First-principles data

Q: What does r2SCAN-D4//ωB97X-D3(BJ) give for the gas-phase dissociative electron attachment e⁻ + SiMe2(SiH3) → SiMe(SiH3) + CH3⁻ (remark: not checked against measurements)?
A: The thermochemical threshold energy at 0 K is 3.09 eV.

Q: What does transition-state theory on r2SCAN+rVV10 give for the reaction N-Hf(C5H5)(NMe2)2* + NH3 → N-Hf(C5H5)(NH2)(NMe2)* + HNMe2 (co-reactant's ligand exchange; following N-H* + HfCp(NMe2)3 → N-Hf(C5H5)(NMe2)2* + HNMe2; the grafted Hf is bonded to one NH of the surface) on β-Si3N4(0001) bearing 6.0 NH2 groups and 6.0 NH groups per nm² (1.50 nm² simulation cell) (remark: this method missed its lab check on barriers)?
A: The log10 of the rate constant of crossing the barrier in s⁻¹ (from the adsorbed state, 300 °C) is 6.0 and the log10 of the rate constant of crossing the barrier in s⁻¹ (from the adsorbed state, 400 °C) is 6.8.

Task: estimate the rev-vdW-DF2//r2SCAN+rVV10 result for the reaction H* + H* → H2(g) (recombinative desorption) at facing atoms of two dimer rows (Ge-H and Ge-H) on otherwise clean Si(001)-2×1 (2.36 nm² cell) (remark: not checked against measurements; a bare dimer is flat rather than buckled in some state; a state with two lone dangling bonds may have a lower, spin-polarized form).
Answer: reaction energy (to the separated products) 0.60 eV and reaction energy (to the adsorbed products, before desorption) 1.37 eV

Task: estimate the r2SCAN on r2SCAN+rVV10 geometries result for a C atom (bonded to H, 2 C and Zr; one of 5 alike) of intact adsorbed ZrCp(NMe2)3 on non-crystalline HfO2 carrying 6.7 OH per nm² of surface (adsorption density 0.84 nm⁻²) (remark: one small patch, and a learned potential made the glass; a bond of the surface opens).
Answer: Bader charge of C (ground state) -0.20 e, Bader charge of C (with the core hole, counting its charge) -1.29 e, adsorbate's gain of Bader electrons with the core hole (which overstates the charge transfer) 0.09 and range of the initial-state C 1s shifts over the like atoms (highest less lowest) 0.11 eV

Q: What does ωB97X-D3(BJ) give for gaseous WF2Cl (name: chlorodifluorotungsten)?
A: The zero-point energy is 0.136 eV.

Task: estimate the transition-state theory with Eckart tunneling on CCSD(T)//ωB97X-D3(BJ) result for Zn(C2H5)2 + Si2H6 → Zn(C2H5)(SiH3) + SiH3CH2CH3 (silylation, gas phase) (remark: not checked against measurements; its basis overbinds saddles with such heavy atoms, so the barrier is probably too low).
Answer: log10 of the rate constant in cm³ molecule⁻¹ s⁻¹ (100 °C, high-pressure limit) -34.8, log10 of the rate constant in cm³ molecule⁻¹ s⁻¹ (200 °C, high-pressure limit) -30.6, log10 of the rate constant in cm³ molecule⁻¹ s⁻¹ (300 °C, high-pressure limit) -27.9 and log10 of the rate constant in cm³ molecule⁻¹ s⁻¹ (400 °C, high-pressure limit) -25.9

Task: estimate the HSE06 on r2SCAN geometries result for an O atom (bonded to 2 In and 2 Ga; 2.75 Å from the defect) at interstitial H (charge -1; as H on metal; nearest metals Ga at 1.5 Å, Ga at 2.2 Å, Ga at 2.8 Å, Ga at 3.1 Å and Ga at 3.7 Å) in amorphous In-Ga mixed oxide with a molar In-to-Ga ratio of 1:2 (remark: such values missed their lab check; a learned potential made the glass; usually not the lowest form at this charge; includes a lasting rearrangement of the glass).
Answer: quadrupole coupling C_Q of ¹⁷O 2.97 MHz

Q: What does harmonic transition-state theory on optB88-vdW//rev-vdW-DF2 give for SiBr3I(ads) → SiBr3(ads) + I(ads) on TiSi(210) (Si termination, b < c < a setting) (remark: the same calculation in rev-vdW-DF2 missed its lab check on barriers; it probably has a faster way to split; DFT didn't follow the whole path)?
A: The log10 of the forward rate constant in s⁻¹ (200 °C) is 11.4, the log10 of the forward rate constant in s⁻¹ (300 °C) is 11.6, the log10 of the forward rate constant in s⁻¹ (400 °C) is 11.8, the log10 of the backward rate constant in s⁻¹ (300 °C, per site at unit coverages) is -5.4 and the log10 of the reaction probability per collision from the gas (300 °C) is 0.0.

Q: What does ωB97M-V//ωB97X-D3(BJ) give for gaseous WO2Me2 (name: dimethyldioxotungsten)?
A: The O 2p share of the orbital emptied by vertical ionization is 98 % and the root-mean-square radius of the orbital emptied by vertical ionization is 1.6 Å.

Task: estimate the RPBE//rev-vdW-DF2 result for CH3C* + O* -> CH2C* + OH* on W (110).
Answer: activation barrier from the separately adsorbed reactants 1.84 eV

Task: estimate the r2SCAN+rVV10//rev-vdW-DF2 result for SiH2Cl2 adsorbed on CsCl-type RuSi(110) with Ru/Si termination (remark: the same calculation in rev-vdW-DF2 missed its lab check on binding energies; some starts fell apart, so it may be short-lived).
Answer: harmonic free energy of adsorption at 10 Pa (200 °C) -0.67 eV, harmonic free energy of adsorption at 10 Pa (300 °C) -0.41 eV and harmonic free energy of adsorption at 10 Pa (400 °C) -0.16 eV

Q: What does ωB97M-V//ωB97X-D3(BJ) give for the gas-phase dissociation SnMe3(Me-amd)⁺ → SnMe3⁺ + Me-amd (Me-amd: N,N'-dimethylacetamidinato) (remark: not checked against measurements)?
A: The dissociation energy at 0 K is 2.34 eV.

Task: estimate the PBEsol result for polar orthorhombic (Pca21) ZrO2 with Sr on 6.25% of the cation sites and compensating vacancies on 3.12% of the O sites (stress-free, one quasi-random Zr30Sr2O62 cell) (remark: not checked against measurements).
Answer: mean optical permittivity 5.36

Task: estimate the PBEsol + Boltzmann transport result for fcc Rh(111) with a flat, clean surface (primitive surface cell) (remark: the same calculation in r2SCAN missed its lab check).
Answer: diffuseness 1 - p of electron scattering (share of drift momentum lost, 0 if specular) 0.630, added resistivity times thickness per surface of a thick film 3.29 μΩ cm nm, diffuseness 1 - p of electron scattering (share of drift momentum lost, 0 if specular) (before relaxation) 0.629 and added resistivity times thickness per surface of a thick film (if it were fully diffuse) 5.22 μΩ cm nm

Q: What does r2SCAN with semicore states give for a Ga atom (bonded to 4 O at 1.80 to 1.92 Å) (the lower in coupling of 2 such) in amorphous In-Ga mixed oxide with a molar In-to-Ga ratio of 3:1 (no defects, quench #3) (remark: such values missed their lab check; a learned potential made the glass)?
A: The quadrupole coupling C_Q of ⁷¹Ga is -27.2 MHz.

Q: What does LAK ΔSCF on r2SCAN geometries give for an O atom (neighbours Ga at 1.81 Å (which has 4 O), Zn at 1.94 Å (5 O), Zn at 1.99 Å (3 O); 2.85 Å from the defect) at an O vacancy (charge 0; the missing O was bonded to 1 In, 1 Ga and 1 Zn; nearest metals In at 1.7 Å, Zn at 2.0 Å, Ga at 2.1 Å, Zn at 2.8 Å and Ga at 3.1 Å) in amorphous phase of InGaZnO4 (3 K/ps quench) (remark: not checked against measurements; a learned potential made the glass; it may ionize in a larger cell)?
A: The core-level O 1s binding-energy shift (relative to its element's mean in the defect-free film) is -0.58 eV.